{"compound": "aqueous cleavage of the Si-B bond of SiF3-BH3⁻ (a cluster model of boron-doped silicon) by F⁻", "system": "associative pathway, 3 additional explicit waters, etchant concentration 1 mol/L", "method": "ωB97M-V/C-PCM//B3LYP-D4", "remark": "this method missed its lab check; continuum solvation is poor at so high a charge", "Gibbs free energy change from the separated reactants to the product complex at 25 °C [kJ mol⁻¹]": -67.2}
{"compound": "H₃PO₄/H₃O⁺ etching of the Si–O bond of Si(OH)₂–O in the cyclic cluster Si(OH)₂O(SiH₂O)₂ modelling strained SiO₂, in aqueous solution", "system": "3 extra explicit H2O, [preassociated etchant] = 1 M, associative mechanism", "method": "ωB97M-V/SMD//B3LYP-D4", "remark": "this method missed its lab check", "Gibbs free energy change from the separated reactants to the product complex at 25 °C [kJ mol⁻¹]": 17.5}
{"compound": "Si(GeH₃)(OH)₂–GeH₃ + H2O (aqueous Si–Ge cleavage, SiGe cluster model)", "system": "associative route in pure H₂O, 2 explicit waters in addition to the reactants", "method": "ωB97M-V/C-PCM//B3LYP-D4", "remark": "this method missed its lab check", "Gibbs free energy change from the separated reactants to the product complex at 25 °C [kJ mol⁻¹]": -80.3}
{"compound": "breaking of the Si-O bond in a cluster model of SiO₂, SiF₃-OSi(OH)₃, on reaction with HF₂⁻ in the aqueous phase", "system": "associative pathway, 2 additional explicit waters, etchant concentration 1 mol/L", "method": "r2SCAN-D4/SMD//B3LYP-D4", "remark": "this method missed its lab check", "Gibbs free energy change from the separated reactants to the product complex at 25 °C [kJ mol⁻¹]": -52.1}
{"compound": "HF₂⁻-induced splitting of the Si–Si linkage in SiH₂(OH)-SiH₃ (a molecular model of silicon) in water with NH₄⁺ present", "system": "3 extra explicit H2O, [preassociated etchant] = 1 M, associative mechanism", "method": "LC-ωPBE-D3(BJ)/SMD//B3LYP-D4", "remark": "this method missed its lab check", "Gibbs free energy change from the separated reactants to the product complex at 25 °C [kJ mol⁻¹]": -94.7}
{"compound": "reaction of Si(OSiH₃)₂(OH)–OSiH₃ (model compound for SiO₂) with H₃PO₄ and the H₃O⁺ ion that cleaves the Si–O linkage in water", "system": "3 extra explicit H2O, [preassociated etchant] = 1 M, associative mechanism", "method": "ωB97M-V/C-PCM//B3LYP-D4", "remark": "this method missed its lab check", "Gibbs free energy change from the separated reactants to the product complex at 25 °C [kJ mol⁻¹]": 50.8}
{"compound": "F⁻ attack with NH₄⁺ on the Ge-Ge bond of Ge(OH)₃-GeH₃ in aqueous solution (germanium cluster model)", "system": "3 extra explicit H2O, [preassociated etchant] = 1 M, associative mechanism", "method": "PBE0-D3(BJ)/SMD//B3LYP-D4", "remark": "this method missed its lab check", "Gibbs free energy change from the separated reactants to the product complex at 25 °C [kJ mol⁻¹]": 52.0}
{"compound": "the aqueous cleavage of the Si-Ge bond of Si(GeH3)(OH)2-GeH3 (a cluster model of SiGe) by OH⁻", "system": "6 further explicit waters, etchant at 1 mol/L, associative path", "method": "PBE0-D3(BJ)/SMD//B3LYP-D4", "remark": "this method missed its lab check", "Gibbs free energy change from the separated reactants to the product complex at 25 °C [kJ mol⁻¹]": -99.6}
{"compound": "breaking of the Mo-O bond in a cluster model of MoO₃, MoO₂(OH)-OMoO₂OH, on reaction with H₂PO₄⁻ in the aqueous phase", "system": "plus 3 explicit H2O, etchant conc. 1 M, route beginning with attachment of the incoming group to the metal", "method": "PBE0-D3(BJ)/SMD//B3LYP-D4", "remark": "this method missed its lab check; includes the metal's uptake of water; the metal may hold too few waters; forms with a further bridge, which can be much lower, were left out", "Gibbs free energy change from the separated reactants to the product complex at 25 °C [kJ mol⁻¹]": -28.1}
{"compound": "aqueous-phase scission of the gallium–antimony bond in GaCl₂(H₂O)-SbH₂ (a molecular model for GaSb) by H₃PO₄", "system": "plus 3 explicit H2O, etchant conc. 1 M, route beginning with attachment of the incoming group to the metal", "method": "PBE0-D3(BJ)/SMD//B3LYP-D4", "remark": "this method missed its lab check; includes the metal's uptake of water; the metal may hold too few waters", "Gibbs free energy change from the separated reactants to the product complex at 25 °C [kJ mol⁻¹]": 8.2}
{"compound": "HCl-assisted oxidation by H₂O₂ in water of the Ge-Si bond in a Ge(OH)₃-SiH₃ cluster representing SiGe", "system": "stepwise oxidation mechanism, with 3 additional explicit waters, etchant as a preformed complex at 1 M", "method": "ωB97M-V/C-PCM//B3LYP-D4", "remark": "this method missed its lab check", "Gibbs free energy change from the separated reactants to the product complex at 25 °C [kJ mol⁻¹]": -442.9}
{"compound": "aqueous-phase reaction of F⁻ with Si(OH)₃-SiF₃ (Si cluster model) that breaks the Si-Si bond", "system": "associative pathway, 3 additional explicit waters, etchant concentration 1 mol/L", "method": "ωB97M-V/C-PCM//B3LYP-D4", "remark": "this method missed its lab check", "Gibbs free energy change from the separated reactants to the product complex at 25 °C [kJ mol⁻¹]": -97.1}
{"compound": "breaking of the Ge-Si bond in a cluster model of SiGe, Ge(SiH₃)(OH)₂-SiH₃, on reaction with OH⁻ in the aqueous phase", "system": "1 explicit waters beyond the reactants, c(etchant) = 1 mol/L, associative", "method": "ωB97M-V/C-PCM//B3LYP-D4", "remark": "this method missed its lab check; with so few waters the separated reactants lie too high, so the etchant seems too reactive", "Gibbs free energy change from the separated reactants to the product complex at 25 °C [kJ mol⁻¹]": -37.6}
{"compound": "breaking of the Ga–O bond in the [Ga(OH)₃-OSi(OH)₃]⁻ cluster model of gallium silicate by aqueous HF₂⁻", "system": "plus 3 explicit H2O, etchant conc. 1 M, route beginning with attachment of the incoming group to the metal", "method": "ωB97M-V/C-PCM//B3LYP-D4", "remark": "this method missed its lab check; continuum solvation is poor at so high a charge; includes the metal's uptake of water; the metal may hold too few waters; forms with a further bridge, which can be much lower, were left out", "Gibbs free energy change from the separated reactants to the product complex at 25 °C [kJ mol⁻¹]": -1.8}
{"compound": "aqueous-phase scission of the silicon–oxygen bond in Si(OH)₂F-OSi(OH)₃ (a molecular model for SiO₂) by HF", "system": "associative pathway, 4 additional explicit waters, etchant concentration 1 mol/L", "method": "ωB97M-V/C-PCM//B3LYP-D4", "remark": "this method missed its lab check", "Gibbs free energy change from the separated reactants to the product complex at 25 °C [kJ mol⁻¹]": 11.2}
{"compound": "the aqueous cleavage of the Si-C bond of Si(OH)2F-CH2SiH3 (a cluster model of SiC or SiCO) by two HF", "system": "3 further explicit waters, etchant at 1 mol/L, its parts already together, associative path", "method": "PBE0-D3(BJ)/SMD//B3LYP-D4", "remark": "this method missed its lab check", "Gibbs free energy change from the separated reactants to the product complex at 25 °C [kJ mol⁻¹]": -67.4}